DFT results

Cl-adsorbed cubic TaN(100) (θ = 2.6 Cl/nm², initially adsorbate-free surface), removal of one surface atom as TaCl(g), 0.77 nm² cell by rev-vdW-DF2//r2SCAN+rVV10 (remark: not checked against measurements; an upper bound; the starting surface has a lower form) -> energy cost of removal at the easiest site found, with any ligands abstracted from the surface 8.67 eV
gas-phase reaction Mo(MeCp)(CO)2(NO) + H2 → MoH(CO)2(NO) + MeCpH by ωB97M(2)//PBE0-D3(BJ) (remark: not checked against measurements) -> enthalpy change of the reaction at 298 K 333.4 kJ mol⁻¹
amorphous In-Ga-Zn-O (In:Ga:Zn = 3:2:1), Zn atom (bonded to 5 O; 3.98 Å from the defect) at interstitial H (charge -1; as H on metal; nearest metals In at 1.7 Å, In at 2.0 Å, Ga at 2.6 Å, Ga at 2.7 Å and Ga at 3.5 Å) by HSE06 on r2SCAN geometries (remark: such values missed their lab check; a learned potential made the glass; usually not the lowest form at this charge; the sign means little, as η is near 1) -> ⁶⁷Zn quadrupolar coupling constant C_Q -28.8 MHz
4H-silicon carbide [No. 186], scandium–carbon defect pair (Sc(Si)–C(i)), 4H polytype, charge -1, Cs symmetry, atom: the defect's C, with 1 C, 1 Si and 1 Sc as neighbours by r²SCAN -> Einstein frequency along the stiffest axis (all other atoms fixed) 1232 cm^-1, middle principal Einstein frequency of the atom with the rest of the lattice held fixed 666 cm^-1, ν̃_E (softest axis, all other atoms fixed) 448 cm^-1
antipolar orthorhombic (Pbca) ZrO2 with Al on 6.25% of the cation sites and compensating vacancies on 1.56% of the O sites, clamped to the polar phase's (001) plane at +2% biaxial strain, in its own lowest orientation, one quasi-random Zr30Al2O63 cell by HSE06 on r2SCAN+rVV10 geometries (remark: not checked against measurements) -> computed VBM–CBM gap (counting any defect levels) 5.19 eV
hydroxylated m-ZrO2(-111) with 4.5 bridging OH/nm², reaction O-H* + Ru(EtCp)2 → O-Ru(EtCp)* + EtCpH (Ru(EtCp)2 = bis(ethylcyclopentadienyl)ruthenium) at a full inhibitor layer of acetylacetone (enol) (bound by Hacac + OH* → C5H7O2* + H2O; 3.0 per nm²), less one molecule per cell,, 1.33 nm² cell, gas at 10 Pa by transition-state theory on r2SCAN+rVV10 (remark: not checked against measurements; no saddle was found; the products lie above the transition state; the reference layer relaxed to a lower form; with estimated vibrations) -> log10 of the net rate per site in s⁻¹ at 150 °C, ignoring competing reactions -16.4, log10 of the net rate per site in s⁻¹ at 250 °C, ignoring competing reactions -13.6, log10 of the net rate per site in s⁻¹ at 350 °C, ignoring competing reactions -11.6
H2 adsorbed on hydroxylated hexagonal La2O3(0001) with 10.0 OH per nm², coverage 0.83 per nm², intact by ωB97M-V//r2SCAN+rVV10 (remark: not checked against measurements; one of several forms of this termination; the surface is metastable, as it has a lower form) -> adsorption energy (negative if bound) -0.15 eV
12.3 F/nm² at the interface of two hcp Ru(0001) crystals, listed from the bottom up, close-packed rows parallel by r²SCAN (remark: an idealized interface) -> mean Bader charge of the interlayer's F atoms -0.67 e, nearest-neighbour F–Ru spacing (minimum) 2.05 Å
amorphous Ga2O3, O atom (bonded to 4 Ga; 3.89 Å from the defect) at an O vacancy (charge 0; the missing O was bonded to 3 Ga; nearest metals Ga at 1.5 Å, Ga at 1.7 Å, Ga at 2.2 Å, Ga at 3.3 Å and Ga at 3.5 Å) by r²SCAN (remark: such values missed their lab check; a learned potential made the glass) -> ¹⁷O QCC (C_Q) 2.49 MHz, quadrupole asymmetry parameter η 0.80
gas-phase reaction Ti(NMe2)3(dmae) → Ti(NMe2)3 + dmae, dmae: 2-dimethylaminoethoxo by a collision-limit estimate on PBE0-D3(BJ) (remark: not checked against measurements) -> log10 of the upper-bound first-order rate constant (s⁻¹) in the high-pressure limit at 200 °C -24.1, log10 of the upper-bound first-order rate constant (s⁻¹) in the high-pressure limit at 300 °C -16.2, log10 of the upper-bound first-order rate constant (s⁻¹) in the high-pressure limit at 400 °C -10.7
amorphous MoO3 with an OH density of 4.1 nm⁻², as a model of native Mo oxide, reaction H2 → H* + H*, 1.46 nm² cell by HSE06-D3(BJ)//r2SCAN+rVV10 (remark: not checked against measurements; one patch of a glass that a learned potential made) -> reaction energy from the separated reactants to the adsorbed products, with the surface annealed 0.84 eV
bare molybdenum(110), GaCl3 adsorbed on a full inhibitor layer of aniline (bound by aniline → C6H6N* + ½ H2; 2.6 per nm²), less one molecule per cell,, 1.54 nm² cell, gas at 10 Pa by transition-state theory on r2SCAN+rVV10 (remark: not checked against measurements; with estimated vibrations) -> log10 of the fractional coverage of physisorbed or chemisorbed intact molecules in equilibrium with the gas at 250 °C, not counting reactions 0.0
Rh(hfac)(CO)2 adsorbed on Rh(211), hfac: hexafluoroacetylacetonate by RPBE//rev-vdW-DF2 (remark: the same calculation in rev-vdW-DF2 missed its lab check on binding energies) -> Gibbs free energy change on adsorption (harmonic) at 200 °C and 10 Pa -0.02 eV, Gibbs free energy change on adsorption (harmonic) at 300 °C and 10 Pa 0.27 eV, Gibbs free energy change on adsorption (harmonic) at 400 °C and 10 Pa 0.55 eV
Al(CH3O)Cl2(a) → AlCl2(a) + CH3O(a) at the Al-terminated Al3Ta(110) surface by RPBE//rev-vdW-DF2 (remark: this method puts whole depositions too far uphill) -> reaction energy for separately adsorbed reactants and products 0.74 eV
gas-phase ion-pair formation e⁻ + Sn(CH2SiMe3)Cl3 → SnCl3⁻ + CH2SiMe3⁺ (rearranged) + e⁻ by r2SCAN-D4//ωB97X-D3(BJ) (remark: not checked against measurements) -> 0 K thermochemical limit for the reaction 5.29 eV
1L-InSe on polar 1L-Al2Te3 (α-In2Se3 type), 1×1 on 1×1 cells, the polar layer strained to fit, the polar layer's dipole towards InSe, which lies on its fourfold side by HSE06 on r2SCAN+rVV10 geometries (remark: not checked against measurements) -> computed VBM–CBM gap 0.42 eV
H at an interstitial site in amorphous In-Ga-Zn oxide (In:Ga:Zn = 2:1:1 at. ratio), mean over sites by HISS (remark: a learned potential made the glass; not checked against measurements) -> depth of the (+1/-1) level below the conduction band edge with only the hydride included in charge state -1 -0.68 eV
cubic MgCu2 [No. 227], r2SCAN structure by r²SCAN -> ρ₀ × λ, isotropic constant electron mean free path 8.01 ×10⁻¹⁶ Ω m²
tetragonal thallium monotelluride [No. 140], r2SCAN structure by PBEsol + Boltzmann transport with a constant relaxation time (remark: the same calculation in r2SCAN missed its lab check on Hall coefficients for a constant mean free path; without dispersion, so weakly bound layers or chains may lie too far apart; a component's sign depends on the scattering that is assumed; so anisotropic that a polycrystal's value can lie far from the mean) -> weak-field ordinary Hall coefficient at 295 K with the magnetic field along the a axis -4.61 ×10⁻¹⁰ m³/C, ordinary weak-field Hall coefficient at 295 K with the field along the c axis (negative for electron-like carriers) 19.3 ×10⁻¹⁰ m³/C, ordinary Hall effect (OHE) coefficient averaged over orientations at 295 K (weak field, negative for electrons) 3.37 ×10⁻¹⁰ m³/C
gaseous RuI, name: ruthenium monoiodide by PBE0-D3(BJ)//ωB97X-D3(BJ) (remark: not checked against measurements) -> vertical IE 7.74 eV, ionization energy (adiabatic) 7.74 eV, adiabatic electron affinity EA_ad 1.56 eV
gas-phase silylation Al(CH3CH(CH3)O)(CH3)2 + SiH4 → Al(CH3CH(CH3)O)(SiH3)(CH3) + CH4 by CCSD(T)//ωB97X-D3(BJ) (remark: not checked against measurements) -> ΔH of reaction at 298 K -1.1 kJ mol⁻¹
amorphous In-Ga-Zn-O (In:Ga:Zn = 1:3:2), O atom (bonded to 1 In and 2 Ga; 2.75 Å from the defect) at an O vacancy holding one H (charge +1; as H on metal; the missing O was bonded to 3 Ga and 1 Zn; nearest metals Ga at 1.8 Å, Ga at 2.2 Å, Ga at 2.3 Å, Zn at 2.3 Å and Ga at 2.9 Å) by r²SCAN (remark: not checked against measurements; a learned potential made the glass; without the cell's charged background, about 0.2 eV higher per unit of positive charge; with the core hole its sign may differ) -> initial-state O 1s core-level shift (CLS) from the mean O binding energy in the defect-free film 0.36 eV, initial-state chemical shift of the O 1s XPS binding energy from the same atom's defect-free value 0.10 eV
OSG network (SiCOH) of composition Si22C22O33H66 with as many CH3 groups as silicon atoms, reaction Si-O + NH3 → Si-NH2 + H-O of one molecule with one Si-O bond, at one 1.62 Å bond picked as typical, with the attacked Si bonded to 3 O and 1 C, and the leaving O to 2 Si at an angle of 150° to the bond by transition-state theory on r2SCAN+rVV10 (remark: not checked against measurements; the glass is a bond-switching model; no tunnelling or back reaction) -> pre-exponential factor including the ZPE term at 25 °C (log10 of the value in s⁻¹) 12.2, intrinsic rate constant at 400 °C with the molecule in place at the bond (log10 of the value in s⁻¹) -0.9, log10 of the reaction rate per bond in s⁻¹ at 400 °C, in equilibrium with the gas at 1 bar -6.1, pre-exponential factor including the ZPE term at 400 °C (log10 of the value in s⁻¹) 11.7, intrinsic rate constant at 900 °C with the molecule in place at the bond (log10 of the value in s⁻¹) 4.3, log10 of the reaction rate per bond in s⁻¹ at 900 °C, in equilibrium with the gas at 1 bar -1.1
gas-phase electron-impact dissociative ionization GaH(NH3) + e⁻ → NH3⁺ + GaH + 2e⁻ by B2GP-PLYP-D3(BJ)//ωB97X-D3(BJ) (remark: not checked against measurements) -> 0 K thermochemical limit for the reaction 10.44 eV
cubic boron arsenide, substitutional phosphorus impurity at the boron site (P(B)), neutral by HSE06 (partly with r2SCAN force constants) + T-matrix and Boltzmann transport (remark: the same calculation in r2SCAN missed its lab check; rough, as its electronic state depends on the k-points; the force constants are rough) -> phononic thermal conductivity at room temperature with 1 × 10¹⁷ defects per cubic centimeter 1580 W/(m K), κ_lat(300 K) at a defect concentration of 1×10¹⁸ cm⁻³ 1260 W/(m K), k_L (300 K, defect conc. 1e19 cm⁻³) 480 W/(m K), phonon thermal conductivity at room temperature and a defect density of 1 × 10²⁰ cm⁻³ 99.8 W/(m K)
I⁺ fragment ion production via e⁻ + InHI → InH + I⁺ + 2e⁻ in the gas phase by r2SCAN-D4//ωB97X-D3(BJ) (remark: not checked against measurements) -> 0 K thermochemical limit for the reaction 12.23 eV
La substituting for Hf paired with an O vacancy at the 180° domain wall on (010) in polar orthorhombic (Pca2₁) HfO2, with the tetragonal pattern reversed and the polar layers in register, which is locally Pbca, charge +1, defect at (0, 0, 0) and (0.25, -0.25, -0.25) of the non-polar parent's cell, 3-fold O site, one defect per 53 Å² of wall, wall moving with oxygen staying in its cation tetrahedron by r2SCAN+rVV10 (remark: not checked against measurements) -> activation energy for motion of an equal area of pristine domain wall 2.124 eV
amorphous In-Ga-Zn-O (In:Ga:Zn = 3:1:2), O atom (bonded to 1 Ga and 3 Zn; 3.48 Å from the defect) at interstitial H (charge -1; as a hydroxyl; nearest metals Ga at 2.3 Å, In at 2.7 Å, In at 2.7 Å, Zn at 3.1 Å and In at 3.2 Å) by HSE06 on r2SCAN geometries (remark: such values missed their lab check; a learned potential made the glass; metals trap two of the electrons, and in HSE06 such forms are almost never as stable as charge +1; includes a lasting rearrangement of the glass; the sign means little, as η is near 1) -> ¹⁷O QCC (C_Q) -3.66 MHz
the reaction SiH3F* → SiH3* + F* on Si-terminated PtSi(011) (axes b < a < c) by rev-vdW-DF2 (remark: not checked against measurements) -> reaction energy for separately adsorbed reactants and products -1.35 eV
Al2O3 (amorphous) on MoS2 (monolayer), S atom (bonded to 1 O at 1.53 Å and 3 Mo at 2.37 to 2.39 Å; 1.5 Å from the defect's centre; 1.3 Å into the monolayer MoS2 from the interface) at an O dangling bond (backed by one Al) (charge +1; 0.2 Å into the amorphous Al2O3 from the interface) in a stack by r2SCAN ΔSCF on HSE06+D3(BJ) geometries (remark: atoms' shifts narrowly missed their lab check; one small model of the interface; atoms move off their sites) -> core-level S 2p binding-energy shift (relative to the mean line inside the monolayer MoS2 without the defect) 3.00 eV
amorphous Rh65C35, melt-quenched by LDA on PBEsol geometries (remark: some light atoms bonded to each other; a learned potential made the glass) -> electronic density of states at the Fermi energy 0.68 states/(eV atom)
amorphous In-Ga-Zn-O (In:Ga:Zn = 5:1:6), O atom (bonded to 1 Ga and 2 Zn at 1.81 to 1.93 Å), defect-free, quenched sample 1 by r2SCAN with semicore states (remark: such values missed their lab check; a learned potential made the glass; the sign means little, as η is near 1) -> ¹⁷O QCC (C_Q) 4.88 MHz